formula; space group; theory; Rb 4p orbital occupancy per atom; barycentre of the filled part of the Rb 4p band referenced to the valence band edge E_v [eV]; H 1s orbital occupancy per atom; barycentre of the filled part of the H 1s band referenced to the valence band edge E_v [eV]; P 3p orbital occupancy per atom; barycentre of the filled part of the P 3p band referenced to the valence band edge E_v [eV]
Rb2Mg(H2P2O7)2·2H2O; P-1; DFT-r2SCAN; 6.0; -7.96; 0.4; -6.79; 1.1; -5.10